Q: What does DFT (PBEsol) give for VHf7 (space group P-6m2, #187) (under biaxial strain of +2% in the (0001) plane) (remark: doubtful)?
A: The out-of-plane strain ε_⊥ for the (0001) orientation is -1.892 %.

Q: What does DFT (PBE) give for Sc2RuBiO6 (space group R3) (-0.75% biaxial strain in the (0001) plane)?
A: The out-of-plane strain ε_⊥ for the (0001) orientation is 1.007 %.

Task: estimate the DFT (PBEsol) result for Ge3Si (space group R3m) (-1.5% biaxial strain in the (0001) plane).
Answer: out-of-plane strain ε_⊥ for the (0001) orientation 0.598 %

Task: estimate the DFT (PBEsol) result for CuNi2Co2 (space group R-3m, #166) (under biaxial strain of -3% in the (0001) plane).
Answer: out-of-plane strain ε_⊥ for the (0001) orientation 1.736 %

Task: estimate the DFT (PBEsol) result for PbSi6C7 (space group R3m, #160) (under biaxial strain of -1% in the (0001) plane).
Answer: out-of-plane strain ε_⊥ for the (0001) orientation 0.257 %

Q: What does DFT (r2SCAN) give for GaAl5P3As3 (space group P3m1) (+1% biaxial strain in the (0001) plane)?
A: The out-of-plane strain ε_⊥ for the (0001) orientation is -0.473 %.

Task: estimate the r²SCAN+rVV10 result for nickel phosphorus triselenide (space group R3, #146) (under biaxial strain of -0.75% in the (0001) plane).
Answer: out-of-plane strain ε_⊥ for the (0001) orientation 0.344 %

Q: What does rev-vdW-DF2 give for ordered W0.5Mo0.5Te2 (space group P-3m1, #164) (under biaxial strain of +0.8% in the (0001) plane)?
A: The out-of-plane strain ε_⊥ for the (0001) orientation is -0.407 %.

Q: What does DFT (PBEsol) give for AlIn6P5As2 (space group R3m, #160) (under biaxial strain of -1.5% in the (0001) plane)?
A: The out-of-plane strain ε_⊥ for the (0001) orientation is 0.928 %.

Task: estimate the PBE+D3(BJ) result for NbSbBr (space group P3m1, #156) (under biaxial strain of +0.5% in the (0001) plane).
Answer: out-of-plane strain ε_⊥ for the (0001) orientation -0.356 %

Task: estimate the DFT (PBEsol) result for Sb10Te3 (space group R-3m, #166) (under biaxial strain of -3% in the (0001) plane).
Answer: out-of-plane strain ε_⊥ for the (0001) orientation 3.788 %

Q: What does DFT (PBEsol) give for FeMgO2 (space group R-3m, #166) (under biaxial strain of -0.8% in the (0001) plane)?
A: The out-of-plane strain ε_⊥ for the (0001) orientation is 0.622 %.

Task: estimate the DFT (PBE) result for Al2Hf5C3 (space group R-3m, #166) (under biaxial strain of -2.4% in the (0001) plane).
Answer: out-of-plane strain ε_⊥ for the (0001) orientation 1.261 %

Task: estimate the DFT (PBEsol) result for Ta5N6 (space group P63/mcm) (-1% biaxial strain in the (0001) plane).
Answer: out-of-plane strain ε_⊥ for the (0001) orientation 0.659 %

Task: estimate the DFT (PBE) result for ilmenite-type MnSnO3 (space group R-3) (+3% biaxial strain in the (0001) plane).
Answer: out-of-plane strain ε_⊥ for the (0001) orientation -2.942 %

Task: estimate the DFT (PBE) result for ordered YSc0.5In0.5N2 (space group R3m, #160) (under biaxial strain of -3.6% in the (0001) plane).
Answer: out-of-plane strain ε_⊥ for the (0001) orientation 1.885 %